DFT results

With DFT-r2SCAN, we obtain for Li$_2$MgSb$_2$Te$_3$Ti$_3$ (P6$_3$mc, #186) a largest atomic moment of 1.24 μB, a magnetisation of 0.00 T, a size of the spin polarisation at Fermi level of 0.00 % and a lead of parallel spins over the best other order of -49 meV per magnetic atom.
Calculations on Cu$_2$O$_4$Th (I4$_1$/a, #88) with r²SCAN+U yield a largest atomic moment of 0.65 μB, a magnetisation of 0.00 T and a lead of parallel spins over the best other order of -8.3 meV per magnetic atom.
Calculations on CaO$_4$SrTi (P4/nmm, #129) with r²SCAN+rVV10 yield a formation energy of -3.4 eV/atom.
Calculations on In$_2$O$_5$Sn (C2/c, #15) (spin-paired calculation) with DFT-r2SCAN yield a density of 6.91 g/cm³ and a cohesive energy of 4.60 eV/atom.
Calculations on Al$_2$O$_5$SnZn (C2/m, #12) with r²SCAN+rVV10 yield a volume of 11 Å³/atom.
With LAK, we obtain for AlBe$_2$P$_5$ (I$\bar{4}$, #82) a volume of 17 Å³/atom.
With DFT-r2SCAN, we obtain for Mn$_3$Pd$_4$Te$_4$ (P$\bar{4}$3m, #215) a bulk modulus of 84 GPa.
Calculations on Hf6V2Ge (Cm) with the learned potential PET-OMATPES, at its own relaxed structure and not DFT's yield a volume in a learned potential, at its own relaxed structure of 19.42 Å³ per atom, a formation energy in a learned potential, at its own relaxed structures of -0.167 eV per atom and an energy above rivals in a learned potential, at its own relaxed structures of 76 meV per atom.
Calculations on In$_2$O$_5$Si (P2$_1$/c, #14) with DFT-r2SCAN yield a computed least direct gap of 3.06 eV.
With r²SCAN+U, we obtain for Cr3O5 (P-1) a formation energy of -2.2 eV/atom.
With r²SCAN+U, we obtain for Fe2Si2O7 (C2/m) a computed least direct gap of 2.66 eV.
With r²SCAN+U, we obtain for O$_6$TiV$_2$ (C2/m, #12) a computed band gap of 0.8 eV.
Calculations on Mo5Si2 (Pm) with DFT-r2SCAN yield a magnetic moment of 0.0 μB/atom.
Calculations on hexagonal Pd2Ge (P-62m) with DFT-PBEsol yield a bulk modulus of 179 GPa.
With r²SCAN+rVV10, we obtain for Hg$_2$S$_3$Zn (Pc, #7) a volume of 23 Å³/atom.
With DFT-r2SCAN, we obtain for K$_2$NiO$_3$ (C2/c, #15) a formation energy of -1.3 eV/atom.
With DFT-HSE06, we obtain for NiO$_4$Ta (I4$_1$md, #109) a Young's modulus in HSE06 of 250 GPa, a shear modulus in HSE06 of 97 GPa and a bulk modulus of 196 GPa.
With r²SCAN+rVV10, we obtain for Mn3P2 (C2/m) a largest atomic moment of 3.60 μB, a magnetisation of 0.00 T, a size of the spin polarisation at Fermi level of 0.00 % and a lead of parallel spins over the best other order of -91.2 meV per magnetic atom.
With DFT-r2SCAN, we obtain for In$_4$C$_4$PH$_{12}$F$_{13}$ (R3m, #160) a magnetic moment of 0.0 μB/atom.
Calculations on La$_4$MgMo$_2$O$_{12}$ (P$\bar{1}$, #2) with r²SCAN+U yield a bulk modulus of 107 GPa.
With r²SCAN+rVV10, we obtain for BiMoO$_4$ (P2$_1$/c, #14) a density of 7.86 g/cm³, an energy above competing phases of 40 meV/atom, a cohesive energy of 5.18 eV/atom and a states at Fermi level of 0.16 per eV per atom.
With DFT-r2SCAN, we obtain for the (20-1) surface of Co3Si5 (C2/m) (no spin) a surface energy of 1.7 J/m2.
Calculations on Mn6IrAl (Amm2) with DFT-r2SCAN yield a magnetic moment of 0.9 μB/atom.
Calculations on Bi$_2$NiO$_5$ (Pbam, #55) with r²SCAN+U+rVV10 yield a largest atomic moment of 1.66 μB, a magnetisation of 0.00 T and a lead of parallel spins over the best other order of -6 meV per magnetic atom.